Calculated properties

At the DFT-PBEsol level, K$_4$MgCdSn$_2$(11$\bar{2}$0) (P$\bar{6}$m2) (5.2 Å thin film) shows a surface energy of 0.27 J/m2.
At the DFT-PBEsol level, anti-K2NiF4-type K$_4$OBr$_2$(1 0 0) (7.7 Å thin film) shows an electron affinity of 1.72 eV.
According to DFT-HSE06, Li replacing Ni in PtNi$_3$ (P6$_3$/mmc) (1/18 substitution) (remark: doubtful: it includes the strain energy of another functional's geometry) has a substitution energy of -0.28 eV.
According to HISS, Hf$_3$ZrC$_2$N$_2$(11$\bar{2}$0) (R3m) (8.1 Å thin film) has a theoretical band gap of 0.00 eV.